Computed values

HSE06 predicts that orthorhombic SrEuIr4Ge4 (No. 65) has a calculated band-gap energy of 0.0 eV.

HSE06 gives tetragonal Al2CS (No. 115) (shear strain of +4.5% between the [001] and [110] directions) a calculated band-gap energy of 1.1 eV.

HISS predicts that rhombohedral V5Si (No. 166) has a calculated band-gap energy of 0.0 eV.

BEEF-vdW predicts that La2PtCu3 (Pmm2) has a calculated band-gap energy of 0.0 eV.

HSE06 gives LaAgSi (I41md) (on the lattice of LaZnSi) a calculated band-gap energy of 0.0 eV.

GW (G0W0@PBE) predicts that half-Heusler LiMgBi (No. 216) has a calculated band-gap energy of 1.2 eV. Measurements on LiMgBi (F-43m) find a band gap of 0.4 eV (antifluorite type).

LDA gives monoclinic CdSbI (No. 11) (remark: doubtful: so small a gap may close between the k-points) a calculated band-gap energy of 0.0 eV.

B1WC gives rhombohedral Mg2CdZnS4 (No. 160) a calculated band-gap energy of 2.0 eV.

r²SCANh gives tetragonal MgCd4S3Te2 (No. 119) a calculated band-gap energy of 1.9 eV.

SCAN predicts that tetragonal RhGa2In (No. 119) has a calculated band-gap energy of 0.0 eV.

AK13 gives cubic Ba6HfO8 (No. 225) (under 2 GPa) a calculated band-gap energy of 4.1 eV.

LDA gives rhombohedral ScZnAlO4 (No. 160) (-1.2% [0001] uniaxial strain) a calculated band-gap energy of 3.6 eV.

revPBE0 gives monoclinic ZnY4Se7 (No. 8) a calculated band-gap energy of 2.1 eV.

LDA gives hexagonal Ar (No. 194) (under 3 GPa) a calculated band-gap energy of 8.5 eV. As measured, Ar (solid) at ambient pressure has a band gap of 14.2 eV (between occupied and unoccupied single-particle bands).

PBE0 gives GeSiC2 (P-4m2) (+2.4% biaxial strain in the (001) plane) a calculated band-gap energy of 3.4 eV.

OFR2 predicts that tetragonal CaYPt2 (No. 123) has a calculated band-gap energy of 0.0 eV.